[r2SCAN meta-GGA] PbFCl-type EuBrF (P4/nmm): closest Eu–F contact distance = 2.51 Å, closest Eu–Br contact distance = 3.19 Å
[r2SCAN meta-GGA] Hf6CuC4 (Cmcm, #63): 5d-projected local density of states at the Fermi level per eV per hafnium atom = 0.40, 3d-projected local density of states at the Fermi level per eV per copper atom = 0.13, 2p-projected local density of states at the Fermi level per eV per carbon atom = 0.092
[r2SCAN meta-GGA] AgAu8Zn2 (C2/m) (remark: metallic, and in good metals electrons carry most of the heat): bulk/shear modulus ratio = 6.30, compressional wave velocity = 3.21 km s⁻¹, shear wave velocity = 1.16 km s⁻¹, mean acoustic wave velocity = 1.32 km s⁻¹, Debye temperature θ_D = 153 K, minimum lattice thermal conductivity κ_min = 0.47 W m-1 K-1
[r2SCAN meta-GGA] lithium trihydrogen selenite (Pc, #7): avg. Bader charge (Li) = 0.92 e, avg. Bader charge (H) = 0.65 e, avg. Bader charge (Se) = 2.09 e, avg. Bader charge (O) = -1.18 e
[r2SCAN+rVV10] FrIn3Br8 (P-3m1): volume per atom = 47.8 A^3/atom
[r2SCAN+rVV10] Mg5O(OH)8 (P-3m1, #164): hole effective mass m_h* in the (001) plane = 2.1 mₑ
[r2SCAN meta-GGA] YbFe2Ge2 (I4/mmm, #139): avg. Bader charge (Yb) = 1.44 e, avg. Bader charge (Fe) = 0.19 e, avg. Bader charge (Ge) = -0.91 e
[HSE06 hybrid DFT] layered LiFeO2 (R-3m): calculated E_gap = 2.79 eV
[r2SCAN meta-GGA] 1H-CaAlSi (P-6m2): unscreened free-carrier plasma energy ħω_p = 4.34 eV, smallest eigenvalue of the unscreened plasma frequency tensor = 3.56 eV, lowest bulk plasmon energy = 0.96 eV, onset of interband transitions = 0.96 eV, width of the transparent region above the plasmon frequency = 0.00 eV, opaque-surface solar absorptance α_sol = 55 %
[r2SCAN meta-GGA] Cu2F5 (P-1, #2): stiffness coefficient c44 = 46.0 GPa, stiffness coefficient c55 = 42.1 GPa, stiffness coefficient c66 = 29.7 GPa, stiffness coefficient c14 = -3.8 GPa, stiffness coefficient c15 = -3.2 GPa, stiffness coefficient c16 = 7.7 GPa
[r2SCAN meta-GGA] V2Mo8Al (C2/m, #12) (remark: metallic, and in good metals electrons carry most of the heat): bulk/shear modulus ratio = 2.54, compressional wave velocity = 6.37 km s⁻¹, shear wave velocity = 3.24 km s⁻¹, mean acoustic wave velocity = 3.63 km s⁻¹, Debye temperature θ_D = 438 K, minimum lattice thermal conductivity κ_min = 1.2 W m-1 K-1
[r2SCAN+rVV10] AuIn2Se (Cmc21, #36): L* = 76, redness (a*) = -1, b* (CIELAB color) = -2, CIE 1976 a,b chroma = 2
[HSE06 hybrid DFT] RbRhF6 (R-3, #148): calculated minimum direct energy gap = 2.09 eV
[r2SCAN meta-GGA] Sc4RuGa (P4/mmm, #123): V_zz(Ru) = 2.78 ×10²¹ V/m², electric field gradient asymmetry η at the ruthenium nucleus = 0.00, abs(C_Q) for Ru = 31.0 MHz, highest nuclear quadrupole resonance frequency of ruthenium = 9.29 MHz, V_zz(Ga) = -5.59 ×10²¹ V/m², electric field gradient asymmetry η at the gallium nucleus = 0.00
[r2SCAN meta-GGA] Ba8InGa2 (Imm2, #44): ΔH_f = -0.30 eV/atom
[r2SCAN meta-GGA] Pu (P21/m): electronic density of states at the Fermi level N(E_F) = 1.92 per eV per atom